{"formula": "Zn₂AsI", "sg": "P3m1, No. 156", "xc": "PET-MAD-S 1.6 (machine-learned potential)", "energy of formation [eV per atom]": -0.43}
{"formula": "Ga₆Te₃Se₂S", "case": "sheet", "xc": "PET-OMat-S (machine-learned potential)", "energy of formation [eV per atom]": -0.45}
{"formula": "V₂SbTeS", "sg": "P2₁/m, No. 11", "xc": "PBEsol", "energy of formation [eV per atom]": -0.55}
{"formula": "NbTiCN", "sg": "I4̄m2, No. 119", "xc": "MACE-MPA-0 (machine-learned potential)", "energy of formation [eV per atom]": -1.10}
{"formula": "SrCaMoWO₈", "sg": "I4̄, No. 82", "xc": "r²SCAN", "remark": "doubtful: it includes the strain energy of another functional's geometry", "energy of formation [eV per atom]": -2.83}
{"formula": "sulvanite Cu3VS4", "sg": "P-43m", "xc": "LAK", "energy of formation [eV per atom]": -0.80}
{"formula": "PdAl2", "sg": "Fm-3m", "xc": "r2SCAN+rVV10", "energy of formation [eV per atom]": -0.62}
{"formula": "Ga2Al2SiGeO10", "sg": "P1", "xc": "r²SCAN", "energy of formation [eV per atom]": -2.58}